DFT results

[band alignment in G0W0 (on r2SCAN's bands)] LaPdSbO6 (2-1-12) (space group P312): ionisation energy by G0W0 = 7.88 eV, electron affinity by G0W0 at the most stable face = 4.13 eV
[r2SCAN] NaTaN2 (space group R-3m): shear modulus = 107 GPa, Young's modulus = 258 GPa
[PBEsol] LaCuSbAs (space group P4/nmm): formation energy = -0.84 eV per atom
[PBE] IrBe intermetallic (space group Cmcm), (111) facet: work function = 5.22 eV
[r2SCAN] LaNi2AsN (space group Cmcm): formation energy = -0.83 eV per atom
[r2SCAN+rVV10] alpha-CsPbI3 (space group Pm-3m): calculated least direct gap = 1.58 eV
[r2SCAN] CsCl-type MgRh (space group Pm-3m), (110) surface: work function = 4.33 eV
[DD-r2SCANH with spin-orbit coupling] copper vanadium oxide Cu3VO4 (space group I-42m): excess of the least direct gap over the band gap by DD-r2SCANH = 0.16 eV
[r2SCAN] Mo3Ge4Si2 (space group I4/mmm): magnetic moment = 0.00 μB per atom
[r2SCAN] Ti3CuAl8 intermetallic (space group P4/mmm), interstitial H: binding energy of one added H atom = -0.56 eV, volume that one added H atom takes up = 2.3 Å³, change of the cell's net moment with one H atom added = 0.00 μB
[VASP (PBEsol with hybrid band edges)] SnO with 10^17 thallium dopant atoms per cubic centimetre, synthesized at 300 °C with the anion share set to 1 (remark: an upper limit): log10 of the compensating charge per cm³ = 12
[r2SCAN] lithium molybdenum sulfide LiMo6S8 (space group P1), (100) facet: surface energy = 0.45 J/m²
[r2SCAN+rVV10] TlAlSi2As4 (space group C2/m): magnetic moment = 0.00 μB per atom
[VASP (PBEsol) with Borisov's relation] Al(0.155% Ni) with Σ5(310) grain boundaries and 120 nm grain size: activation energy of the metal in the covered boundary = 1.01 eV, solute left in the grains = 0.049 at%, segregation energy = -0.881 eV, log10 of the lifetime in hours = 2.24
[r2SCAN] GdMo2SbO9 (space group C2/c): formation energy = -2.37 eV per atom
[r2SCAN+rVV10] Ac2PoO2 (001) (space group I4/mmm): surface energy = 0.81 J/m²